First-principles data

HSE06 predicts that a (100) film of ScIn4N5 (about 7 Å thick ({310} on the underlying cubic axes), with Ga for the outermost In) has a theoretical lowest direct band-gap energy E_dir of 1.431 eV. N12-SX predicts that the (100) surface of YScIn2N4 [No. 119] (11.8 Å film) has a theoretical lowest direct band-gap energy E_dir of 2.173 eV. PBEsol+D3(BJ) gives the (11-20) surface of MgBe2P2 [No. 164] (12.7 Å film) a theoretical lowest direct band-gap energy E_dir of 0.970 eV. HSE06+D3 predicts that a sheet of CdHgAsBr [No. 51] (2 layers) has a theoretical lowest direct band-gap energy E_dir of 2.084 eV. HSE06+D3 gives PoHgSe2 [C2/m] a theoretical lowest direct band-gap energy E_dir of 1.160 eV and a hole effective mass mh* harmonically averaged over directions of 0.500 m_0. HSE03 predicts that the (11-20) surface of MgCd3S2Se2 [No. 160] (8.4 Å film) has a theoretical lowest direct band-gap energy E_dir of 2.479 eV. PBEsol gives the (11-20) surface of 2H-aluminum phosphide (11.6 Å film) a theoretical lowest direct band-gap energy E_dir of 1.728 eV. In experiments on bulk AlP (zincblende, F-43m), the smallest direct gap is 3.62 eV (298 K). HSE06 gives a sheet of Ge2Bi2Se5 [No. 164] (1 layer) a theoretical lowest direct band-gap energy E_dir of 1.136 eV. N12-SX predicts that the (11-20) surface of KCdSbCl6 [No. 149] (13.7 Å film) has a theoretical lowest direct band-gap energy E_dir of 4.318 eV. HSE12 predicts that the (101) surface of Sr2SbBr [No. 141] (17.5 Å film) has a theoretical lowest direct band-gap energy E_dir of 2.055 eV. HSE06 gives the (11-20) surface of NaLiO2 [No. 194] (6.6 Å film) a theoretical lowest direct band-gap energy E_dir of 3.855 eV. r2SCAN gives the (11-20) surface of HfTe [No. 187] (7.4 Å film) (remark: doubtful: the gap is so narrow that the bands may be crossed or inverted) a theoretical lowest direct band-gap energy E_dir of 0.103 eV.